Computed values

- CaTiO3 (perovskite, 8 f.u. cell, 1 Ba in place of Ca, 1 Zr in place of Ti), one quasi-random cell, stress-free, space group P1: r2SCAN+rVV10 (remark: not checked against measurements) average bond length at the Ca sites 2.472 Å, smallest nearest-neighbor distance around Ca 2.282 Å, ECN of Ca 7.4, maximum displacement of calcium atoms from their ideal sites 0.54 Å, average bond length at the Ba sites 2.790 Å, smallest nearest-neighbor distance around Ba 2.608 Å
- amorphous In2O3 (a-In2O3), In atom (bonded to 6 O; 3.49 Å from the defect) at an O vacancy holding two H (charge 0; as two H on metals; the missing O was bonded to 3 In; nearest metals In at 2.2 Å, In at 2.3 Å, In at 2.4 Å, In at 3.2 Å and In at 3.2 Å): LAK on r2SCAN geometries (remark: such values missed their lab check, which had only other elements; a learned potential made the glass) quadrupole coupling constant C_Q of ¹¹⁵In 91 MHz
- F on O's site in amorphous In-Zn oxide (In:Zn = 1:2), mean over sites, Fermi level at the conduction band minimum, against ½F2 and ½O2: DD-PBE0 (remark: a learned potential made the glass; not checked against measurements; some sites trap no further electrons) ΔEf (charge +1) -1.08 eV
- the reactant complex of the gas-phase oxidative addition RhH(PF3)3 + HI → RhH2I(PF3)3, singlet: ωB97M-V//ωB97X-D3(BJ) (remark: not checked against measurements) enthalpy relative to the separated reactants at 298 K -44.1 kJ/mol
- monoclinic hafnium(IV) oxide, Sn–O defect pair (Sn_{Hf}–O_{i}), charge -1, spin 1/2, about C1 symmetry, nucleus: Sn with 7 O at 2.03 to 2.29 Å, part of the defect, 3.62 Å from the atom with the most spin: r2SCAN on HSE06 geometries (remark: this charge is never the stable one; the isotropic part lacks core polarization) isotropic component of the tin-119 hyperfine tensor 0.45 MHz, anisotropic part (A∥ − a)/2 of the ¹¹⁹Sn hyperfine interaction -0.54 MHz
- a Ga vacancy near the interface of Si3N4 on the polar faces of Al0.25Ga0.75N, 5.8 Å into the Al0.25Ga0.75N from interface 1, the metal face, (0001), of Al0.25Ga0.75N against Si3N4, at a site bonded to 4 N: HSE (remark: one site in one model; this method missed its lab check) trap energy ET − Ev in Al0.25Ga0.75N band-edge reference, vertical transition 0 → -1 2.18 eV, E_rel (q: 0 → -1, after the vertical transition) 0.59 eV, trap energy ET − Ev in Al0.25Ga0.75N band-edge reference, vertical transition -1 → 0 1.04 eV, E_rel (q: -1 → 0, after the vertical transition) 0.55 eV, ΔQ between the relaxed geometries of charge states 0 and -1 1.9 amu^½ Å
- amorphous TiSi2O6, one He atom: rev-vdW-DF2 on r2SCAN+rVV10 geometries (remark: not checked against measurements; a learned potential made the glass; in some cells counted from a lower form of the glass) solution energy E_sol at the lowest-energy site (gas-phase reference, negative = bound, median over 5 simulation cells) -0.05 eV
- Co atom inserted into amorphous MgAl2O4, charge +1, mean over cells: r²SCAN (remark: a learned potential made the glass) q_Bader(Co) at the starting point of migration 0.71 e, M_tot at the migration IS 2 μB, d_min(Co–X), X = any atom, migration initial state 2.02 Å, distortion energy of the amorphous matrix in the initial state of migration 0.77 eV